Simulation summary

## amorphous SiO₂ surface with an OH density of 4.1 nm⁻², bis(cyclopentadienyl)dimethylhafnium adsorbed on a full inhibitor layer of (dimethylamino)trimethylsilane (bound by SiMe3(NMe2) + H* → SiC3H9* + C2H7N; 2.8 per nm²), A = 1.45 nm², P = 10 Pa
transition-state theory on ωB97M-V//r2SCAN+rVV10 results
remark: not checked against measurements; one patch of a glass that a learned potential made; the slab has a lower form; with estimated vibrations
log10(equilibrium coverage) of the molecularly adsorbed species at 250 °C, as a fraction of sites and with reactions neglected: -8.0